First-principles data

α-aluminum oxide (space group R3̄c), pair made of C at the Al position and Si at the Al position, in its lowest form at each charge; DFT-HSE06 (remark: the supercell may bias an open shell's anisotropy; not checked against measurements); change in defect formation energy at -1.5% volumetric strain under hydrostatic deformation, charge state +1, Fermi level at the VBM: -104 meV; change in defect formation energy at +1.5% volumetric strain under hydrostatic deformation, charge state +1, Fermi level at the VBM: 94 meV; change in defect formation energy at -2% biaxial strain in the (001) plane for charge state +1, with the Fermi level at the VBM: -514 meV; strain-induced shift in formation energy for charge state q = +1 with E_F at the valence band maximum, uniaxial stress along [100], ε = -1%: -86 meV; strain-induced shift in formation energy for charge state q = +1 with E_F at the valence band maximum, uniaxial stress along [100], ε = +1%: 118 meV
monoclinic HfO2 (space group P21/c), Ca on Hf's site next to Nb on Hf's site, in its lowest form at each charge; DFT-HSE06 (remark: the pair may not be bound; the supercell may bias an open shell's anisotropy; not checked against measurements); change in defect formation energy at -1.5% volumetric strain under hydrostatic deformation, charge state -3, Fermi level at the VBM: 247 meV; change in defect formation energy at +1.5% volumetric strain under hydrostatic deformation, charge state -3, Fermi level at the VBM: -206 meV; change in defect formation energy at -2% biaxial strain in the (001) plane for charge state -3, with the Fermi level at the VBM: 618 meV; change in defect formation energy at +2% biaxial strain in the (001) plane for charge state -3, with the Fermi level at the VBM: -530 meV; strain-induced shift in formation energy for charge state q = -3 with E_F at the valence band maximum, uniaxial stress along [100], ε = -1%: 180 meV; strain-induced shift in formation energy for charge state q = -3 with E_F at the valence band maximum, uniaxial stress along [100], ε = +1%: -181 meV
aluminum nitride (AlN), pair made of Be at the Al position and Zn at the Al position, in its lowest form at each charge; DFT-HSE06 (remark: the spin is unsure; not checked against measurements); change in defect formation energy at -1.5% volumetric strain under hydrostatic deformation, charge state 0: 38 meV; change in defect formation energy at +1.5% volumetric strain under hydrostatic deformation, charge state 0: -47 meV; strain-induced shift in formation energy under -2% in-plane biaxial strain on (001), charge state q = 0: 104 meV; strain-induced shift in formation energy under +2% in-plane biaxial strain on (001), charge state q = 0: -122 meV; ΔE_form (-1% strain, uniaxial stress ∥ [100], q = 0, most stable orientation): 16 meV; ΔE_form (+1% strain, uniaxial stress ∥ [100], q = 0, most stable orientation): -23 meV